Task: estimate the HSE12 result for rhombohedral MnZnCr3AlSe8 (No. 160).
Answer: magnetic moment per atom 1.00 μB per atom

Task: estimate the r2SCAN-L result for tetragonal HoAsO4 (No. 141).
Answer: magnetic moment per atom 0.67 μB per atom

Q: What does r2SCAN give for the (001) face of perovskite InCrO3 (7.7 Å thick) (remark: not the ground state)?
A: The magnetic moment per atom is 0.60 μB per atom.

Q: What does r2SCAN give for the (101) face of tetragonal intermetallic Ta3WMn2 (No. 123) (11.7 Å thick)?
A: The magnetic moment per atom is 0.34 μB per atom.